Computed values

C54 TiGe₂ (Fddd), biaxial ε∥ = -1.5%, (001) plane | DFT-LDA | density of states within about 0.2 eV of the Fermi level: 0.378 states/eV per atom
Cs₂MnNiI₆ (P3̄m1), uniaxially strained by -1.2% along [11̄00] | PET-OMat-S (machine-learned potential) | volume: 40.8 Å³/atom
Ga2AlAsSb2 (P3m1) | r2SCAN meta-GGA | formation energy: -0.29 eV/atom
Li₄VH₄ (I4/m) | DFT (PBE) (remark: not the ground state) | largest spin moment on one atom: 2.076 μB
BaZr₃O₆ (R32) | DFT (PBEsol) | density: 6.205 g/cm³ | mean distance to the nearest neighbour: 2.113 Å | lattice constant a: 5.967 Å | lattice constant c: 13.20 Å | mean distance from the Zr site to its first shell of neighbours: 2.149 Å
TiMoS₂Se₂ (P6̄m2) | MACE-MPA-0 (machine-learned potential) (remark: doubtful: it includes the strain energy of another functional's geometry) | formation energy: -0.87 eV/atom
monoclinic ZnWO₄, +1.5% [100]/[010] shear strain | DFT (PBEsol) (remark: doubtful) | hole mass (harmonic mean over directions): 1.078 m_e
cotunnite HfO₂, biaxial ε∥ = -2.25%, (100) plane | r2SCAN meta-GGA (remark: doubtful) | energy relative to the unstrained cell: 15.43 meV/atom
TiTaNb₂Ru₄ (Amm2) | r2SCAN meta-GGA | volume: 15.5 Å³/atom
Fe₃C (Pnma), biaxial ε∥ = -1.5%, (100) plane | DFT (PBEsol) (remark: doubtful) | density of states within about 0.4 eV of the Fermi level: 0.927 states/eV per atom | energy relative to the unstrained cell: 5.639 meV/atom | mean in-plane stress, positive in tension: -6.576 GPa
Lu₂LaAlO₆ (I4/m) | DFT (PBEsol) | formation energy: -2.91 eV/atom
La2GaAlO6 (P4/mbm) | DFT (PBE) (remark: doubtful: it includes the strain energy of another functional's geometry) | energy relative to the I4/m order: 1.773 meV/atom
LaLuSc₂O₆ (Pm) | SevenNet-0+D3(BJ) (machine-learned potential) (remark: without LO-TO splitting) | highest zone-center phonon frequency: 649 cm-1
V2CN (P4/mmm), -2.4% biaxial strain in the (110) plane | DFT-LDA | density of states within about 0.2 eV of the Fermi level: 0.585 states/eV per atom | mean Fermi velocity: 5.009 10⁵ m/s | energy relative to the unstrained cell: 26.82 meV/atom | mean in-plane stress, positive in tension: -23.06 GPa
LiFePO₄ (Pnma) | DFT (PBE) (remark: not the ground state) | longest distance from Fe to its first shell of neighbours: 2.271 Å
CaHgF4 (Cmmm) | DFT (PBEsol) | formation energy: -2.64 eV/atom
ordered In₀.₆Al₀.₄As₀.₆P₀.₄ (R3m) | r2SCAN meta-GGA | hole mass (harmonic mean over directions): 0.188 m_e
VWCO (R3m) | DFT (PBE) | volume: 10.6 Å³/atom
MoAg (Pm-3m) | RPBE | volume: 17.0 Å³/atom
GaAlSe₃ (C2/m), biaxial ε∥ = +2%, (001) plane | DFT (PBE) | longest distance from Al to its first shell of neighbours: 2.698 Å | strain normal to the (001) plane: -0.915 %
NbW2MoTe8 (P-6m2) | rVV10 | volume: 27.0 Å³/atom
InS, isolated sheet | HSE06+D3(BJ)-ATM | ionization energy: 6.99 eV
NiAs-type TiAs | optB86b-vdW | lowest optical phonon at the zone centre (negative if imaginary): 187.8 cm⁻¹
ordered AlTe₀.₅Se₀.₅ (R3m) | rev-vdW-DF2 | hole mass (harmonic mean over directions): 0.315 m_e | shear modulus (Hill average): 17.14 GPa | Young's modulus (Hill average): 42.97 GPa | elastic constant C11: 82.29 GPa | elastic constant C12: 20.62 GPa